We ran r²SCAN+rVV10 on ZrO2:Nd (Pca2₁, 6.25% cation-site substitution, 1.56% of O sites vacant for charge balance) (-2% biaxial strain relative to the polar phase's (001) plane, lowest-energy orientation for this phase, one Zr30Nd2O63 SQS cell) and found that its mean Bader charge of Nd is 2.20 e, its mean Bader charge of Zr is 2.68 e and its mean Bader charge of O is -1.35 e.